We ran r²SCAN+U on a (0001)-oriented surface of MnAs₂O₆ in P-31m (on: cation) and found that its cation-site H₂O adsorption energy is -1.22 eV, its cation-site NH₃ adsorption energy is -1.39 eV and its relative energy of adsorption ΔEad(H₂O) − ΔEad(NH₃) at a surface metal or metalloid ion is 0.17 eV. When a (110)-oriented surface of MnTi₂O₆ in P4₂/mnm (on: cation) is calculated with r²SCAN+U, the cation-site H₂O adsorption energy is -1.03 eV and the cation-site NH₃ adsorption energy is -1.54 eV. When a (10-10)-oriented surface of Sr₆PtTi₅O₁₈ in P-3 (on: cation) is calculated with r2SCAN meta-GGA, the cation-site H₂O adsorption energy is -1.00 eV. We ran r²SCAN+U on a (110)-oriented surface of SrNiSi₂O₆ in C2/c (on: cation) (remark: with the H2O split) and found that its cation-site H₂O adsorption energy is -1.80 eV and its relative energy of adsorption ΔEad(CO) − ΔEad(H₂O) at a surface metal or metalloid ion is 1.44 eV. We ran r2SCAN meta-GGA on a (10-10)-oriented surface of wurtzite BeO in P6₃mc and found that its cation-site H₂O adsorption energy is -1.13 eV, its cation-site NH₃ adsorption energy is -1.17 eV and its relative energy of adsorption ΔEad(H₂O) − ΔEad(NH₃) at a surface metal or metalloid ion is 0.05 eV. When a (10-14)-oriented surface of TlBO₃ in R-3c (on: cation) is calculated with r2SCAN meta-GGA, the cation-site H₂O adsorption energy is -0.97 eV, the cation-site NH₃ adsorption energy is -1.17 eV and the relative energy of adsorption ΔEad(H₂O) − ΔEad(NH₃) at a surface metal or metalloid ion is 0.20 eV. When a (10-14)-oriented surface of Cr₂Mo₃O₁₂ in R-3c (on: cation) is calculated with r²SCAN+U, the cation-site H₂O adsorption energy is -1.52 eV, the cation-site NH₃ adsorption energy is -1.75 eV and the relative energy of adsorption ΔEad(H₂O) − ΔEad(NH₃) at a surface metal or metalloid ion is 0.23 eV. When the (0001) surface of NiAs2O6 in P-31m (on: cation) is calculated with r²SCAN+U, the cation-site H₂O adsorption energy is -1.31 eV, the cation-site NH₃ adsorption energy is -1.58 eV and the relative energy of adsorption ΔEad(H₂O) − ΔEad(NH₃) at a surface metal or metalloid ion is 0.27 eV.